Calculated properties

Within AM05, LaAg7O12 (Im-3) (remark: doubtful: it includes the strain energy of another functional's geometry) is found to have a heat of formation of -0.54 eV/atom. Mg2CoZn3 (R-3m) was studied in DFT-r2SCAN, where its heat of formation equals -0.11 eV/atom. Cr1 F6 Sr1 (Fm-3m, #225) was studied in SCAN+rVV10, where its heat of formation equals -3.27 eV/atom. Au3 Bi1 Na2 Rb1 Sb1 (R3m, #160) was studied in DFT-r2SCAN, where its heat of formation equals -0.45 eV/atom. Within PET-MAD-S 1.6 (machine-learned potential), Cd1 Cu4 Y1 (F-43m, #216) is found to have a heat of formation of -0.26 eV/atom. O6 Pd1 Sb2 Sr1 (R3, #146) was studied in rSCAN, where its heat of formation equals -1.37 eV/atom. Within DFT-r2SCAN, As3 Cd2 Hg2 K1 (R-3m, #166) is found to have a heat of formation of -0.23 eV/atom. Ge1 Si3 Sn4 (Amm2, #38) was studied in DFT-PBEsol, where its heat of formation equals 0.10 eV/atom. Within DFT-PBEsol, Cu2 Ga2 Sr1 (P4/nmm, #129) is found to have a heat of formation of -0.29 eV/atom. Within DFT-r2SCAN, Pb3 Se2 Sn1 Te2 (P4mm, #99) is found to have a heat of formation of -0.50 eV/atom. Within DFT (LDA), Nb1 Se8 Sn2 Ti1 (P3m1, #156) is found to have a heat of formation of -0.62 eV/atom. As2 Ba1 Hf1 O8 (P-3m1, #164) was studied in DFT-PBEsol, where its heat of formation equals -2.27 eV/atom. Bi2 Li1 Nb1 O6 (P21/c, #14) was studied in DFT-r2SCAN, where its heat of formation equals -1.99 eV/atom. Au2 Bi2 O4 Se2 Zr1 (I4/mmm, #139) was studied in HSE06+D3(BJ) (remark: doubtful: it includes the strain energy of another functional's geometry), where its heat of formation equals -1.35 eV/atom. Within DFT-HSE06, Cs2 K1 Rb1 Se6 (Cm, #8) is found to have a heat of formation of -0.91 eV/atom. S2 Ta1 (Fmm2, #42) (Cmm2 symmetry before relaxation) was studied in PET-OMat-S (machine-learned potential) (remark: doubtful: it includes the strain energy of another functional's geometry), where its heat of formation equals -1.05 eV/atom. When S2 Ta1 (phase not stated) is measured, the formation enthalpy is -354 kJ/mol (298.15 K). Within r²SCAN+D3(BJ), S1 Se1 V1 (Cm, #8) is found to have a heat of formation of -0.97 eV/atom. Hf1 Sn2 (P6422, #181) was studied in MACE-MPA-0 (machine-learned potential), where its heat of formation equals -0.26 eV/atom. Cu1 In1 Mn2 (F-43m, #216) was studied in MS-PBEl (remark: doubtful: it includes the strain energy of another functional's geometry), where its heat of formation equals 0.00 eV/atom. Within WC, CaZnSn (P63/mmc) (remark: doubtful: it includes the strain energy of another functional's geometry) is found to have a heat of formation of -0.54 eV/atom. Al2 In3 N3 Sb2 (Imm2, #44) was studied in AM05 (remark: doubtful: it includes the strain energy of another functional's geometry), where its heat of formation equals 0.03 eV/atom. Within vdW-DF-cx, Al8PAs3Sb4 (C2) (remark: doubtful: it includes the strain energy of another functional's geometry) is found to have a heat of formation of -0.30 eV/atom. Within DFT-r2SCAN, Pt5 Si1 Zn1 (P4/mmm, #123) is found to have a heat of formation of -0.52 eV/atom. Within AM05, In3 Mg4 Sn1 (P4/mmm, #123) is found to have a heat of formation of -0.13 eV/atom.